InGaZnO4 in the amorphous phase, O atom (bonded to 2 Ga and 1 Zn; 2.51 Å from the defect) at an O vacancy holding one H (charge -1; as H on metal; the missing O was bonded to 2 Ga and 2 Zn; nearest metals Zn at 2.0 Å, Ga at 2.0 Å, Zn at 2.0 Å, Ga at 2.4 Å and Zn at 3.3 Å) by LAK on r²SCAN geometries (remark: such values missed their lab check; a learned potential made the glass; metals trap two of the electrons, and in HSE06 such forms are almost never as stable as charge +1) → ¹⁷O C_Q 2.83 MHz